gaseous HNSi, name: iminosilylene / ωB97M-V//ωB97X-D3(BJ) / N 2p character of the orbital vacated on vertical ionization: 77 % / Si 3p character of the orbital vacated on vertical ionization: 21 % / root-mean-square (RMS) radius of the orbital from which the electron is removed in vertical ionization: 1.2 Å
gaseous Ga(NHMe), name: (methylamido)gallium / ωB97M-V//ωB97X-D3(BJ) / N 2p character of the orbital vacated on vertical ionization: 78 % / H 1s character of the orbital vacated on vertical ionization: 10 % / Ga 4p character of the orbital vacated on vertical ionization: 8 % / root-mean-square (RMS) radius of the orbital from which the electron is removed in vertical ionization: 1.4 Å
gaseous Ta(NEt)Br3, name: tribromo(ethylimido)tantalum / ωB97M-V//ωB97X-D3(BJ) / N 2p character of the orbital vacated on vertical ionization: 48 % / Br 4p character of the orbital vacated on vertical ionization: 25 % / Ta 5d character of the orbital vacated on vertical ionization: 13 % / H 1s character of the orbital vacated on vertical ionization: 9 % / C 2p character of the orbital vacated on vertical ionization: 4 % / root-mean-square (RMS) radius of the orbital from which the electron is removed in vertical ionization: 2.0 Å
gaseous Si(NMe2)3(NEtMe), name: tris(dimethylamino)(ethylmethylamino)silane / ωB97M-V//ωB97X-D3(BJ) / N 2p character of the orbital vacated on vertical ionization: 77 % / H 1s character of the orbital vacated on vertical ionization: 16 % / C 2p character of the orbital vacated on vertical ionization: 5 % / root-mean-square (RMS) radius of the orbital from which the electron is removed in vertical ionization: 2.4 Å
gaseous SiH2=NH, name: silanimine / ωB97M-V//ωB97X-D3(BJ) / N 2p character of the orbital vacated on vertical ionization: 79 % / H 1s character of the orbital vacated on vertical ionization: 10 % / N 2s character of the orbital vacated on vertical ionization: 7 % / root-mean-square (RMS) radius of the orbital from which the electron is removed in vertical ionization: 1.3 Å
gaseous BH2(NHMe), name: (methylamino)borane / ωB97M-V//ωB97X-D3(BJ) / N 2p character of the orbital vacated on vertical ionization: 66 % / B 2p character of the orbital vacated on vertical ionization: 14 % / H 1s character of the orbital vacated on vertical ionization: 12 % / C 2p character of the orbital vacated on vertical ionization: 6 % / root-mean-square (RMS) radius of the orbital from which the electron is removed in vertical ionization: 1.4 Å
gaseous Nb(NtBu)F3, name: (tert-butylimido)trifluoroniobium / ωB97M-V//ωB97X-D3(BJ) / N 2p character of the orbital vacated on vertical ionization: 50 % / Nb 4d character of the orbital vacated on vertical ionization: 18 % / C 2p character of the orbital vacated on vertical ionization: 17 % / F 2p character of the orbital vacated on vertical ionization: 8 % / root-mean-square (RMS) radius of the orbital from which the electron is removed in vertical ionization: 1.7 Å
gaseous Zr(NEtMe)4, name: tetrakis(ethylmethylamido)zirconium (TEMAZ) / ωB97M-V//ωB97X-D3(BJ) / N 2p character of the orbital vacated on vertical ionization: 76 % / H 1s character of the orbital vacated on vertical ionization: 13 % / C 2p character of the orbital vacated on vertical ionization: 6 % / root-mean-square (RMS) radius of the orbital from which the electron is removed in vertical ionization: 2.2 Å
gaseous HfCp2(NH2)2, name: diamidobis(cyclopentadienyl)hafnium / ωB97M-V//ωB97X-D3(BJ) / N 2p character of the orbital vacated on vertical ionization: 80 % / C 2p character of the orbital vacated on vertical ionization: 18 % / root-mean-square (RMS) radius of the orbital from which the electron is removed in vertical ionization: 2.3 Å
gaseous In(NMe2), name: (dimethylamido)indium / ωB97M-V//ωB97X-D3(BJ) / N 2p character of the orbital vacated on vertical ionization: 72 % / H 1s character of the orbital vacated on vertical ionization: 18 % / In 5p character of the orbital vacated on vertical ionization: 7 % / root-mean-square (RMS) radius of the orbital from which the electron is removed in vertical ionization: 1.5 Å
gaseous TiCl3(NMe2), name: trichloro(dimethylamido)titanium / ωB97M-V//ωB97X-D3(BJ) / N 2p character of the orbital vacated on vertical ionization: 57 % / H 1s character of the orbital vacated on vertical ionization: 14 % / Cl 3p character of the orbital vacated on vertical ionization: 12 % / Ti 3d character of the orbital vacated on vertical ionization: 12 % / C 2p character of the orbital vacated on vertical ionization: 4 % / root-mean-square (RMS) radius of the orbital from which the electron is removed in vertical ionization: 1.8 Å
gaseous Ti(NMe2)2(OH)2, name: bis(dimethylamido)dihydroxotitanium / ωB97M-V//ωB97X-D3(BJ) / N 2p character of the orbital vacated on vertical ionization: 66 % / H 1s character of the orbital vacated on vertical ionization: 17 % / Ti 3d character of the orbital vacated on vertical ionization: 9 % / root-mean-square (RMS) radius of the orbital from which the electron is removed in vertical ionization: 1.6 Å